DFT results

Al5P2Sb3 (R3m), (11-20) surface, 4.2 Å film | HSE03 (remark: doubtful: it includes the strain energy of another functional's geometry) | specific surface energy 0.50 J/m2
(010) AuInPd4 surface (C2/m), 7.8 Å slab | r2SCAN+SOC (remark: doubtful: it includes the strain energy of another functional's geometry) | specific surface energy 1.55 J/m2
(110) NPtV3 surface (C2/m), 10.6 Å slab | GGA-PBEsol | specific surface energy 2.95 J/m2
(001) CuSn2 surface (Pnma), 5.9 Å slab | DFT-LDA | specific surface energy 0.52 J/m2